Computed values

According to r²SCAN+rVV10, RbKAuSb [Pmmn] has a theoretical density of 5.30 g/cc, an E_compound − E_competing phases of 6 meV per atom and an E_coh of 2.67 eV/atom.
According to r²SCAN+rVV10, DyMg₂S₃ [P-3m1] has a theoretical density of 4.58 g/cc, an E_compound − E_competing phases of 74 meV per atom and a DOS(E_F) of 0.19 per eV per atom.
According to DFT (r2SCAN), HfTiTa3Nb3 [R-3m] has a theoretical density of 11.89 g/cc, an E_compound − E_competing phases of 69 meV per atom, an E_coh of 6.69 eV/atom and a DOS(E_F) of 1.45 per eV per atom.
At the DFT (r2SCAN) level, LiMg₅B₁₀C₂ [Amm2] shows a theoretical density of 2.67 g/cc, an E_compound − E_competing phases of 49 meV per atom, an E_coh of 5.02 eV/atom and a DOS(E_F) of 0.16 per eV per atom.
At the DFT (r2SCAN) level, SrIr₂O₇ [Imma] shows a theoretical density of 6.86 g/cc, an E_compound − E_competing phases of 76 meV per atom, an E_coh of 4.79 eV/atom and a DOS(E_F) of 0.26 per eV per atom.
According to r²SCAN+rVV10, Y₃Pd₇Au₂ [P4/mmm] has a theoretical density of 11.25 g/cc, an E_compound − E_competing phases of -1 meV per atom, an E_coh of 5.21 eV/atom and a DOS(E_F) of 0.12 per eV per atom.
According to DFT (r2SCAN), LiMgHf [P4/nmm] has a theoretical density of 5.45 g/cc, an E_compound − E_competing phases of 26 meV per atom, an E_coh of 3.23 eV/atom and a DOS(E_F) of 0.38 per eV per atom.
At the DFT (r2SCAN) level, cobalt digermanide (CoGe₂) [Cmce] shows a theoretical density of 8.00 g/cc, an E_compound − E_competing phases of 60 meV per atom, an E_coh of 4.17 eV/atom and a DOS(E_F) of 0.33 per eV per atom. Measurements on CoGe2 (face-centered orthorhombic) find a density of 7.5 g/cm³.
According to DFT (PBEsol), HfZnGa2 [I4/mmm] has a theoretical density of 9.82 g/cc and a DOS(E_F) of 0.29 per eV per atom.
According to DFT (r2SCAN), Ag₂InBO₄ [I-4] has a theoretical density of 6.77 g/cc, an E_compound − E_competing phases of 165 meV per atom and an E_coh of 4.53 eV/atom.
According to r²SCAN+rVV10, Li₃Zr₂TiRh₃Sn₂Ge [Imm2] has a theoretical density of 7.72 g/cc and an E_coh of 4.97 eV/atom.
At the DFT (r2SCAN) level, AuTiS₂ [P6₃/mmc] shows a theoretical density of 6.79 g/cc, an E_coh of 4.56 eV/atom and a DOS(E_F) of 0.372 per eV per atom.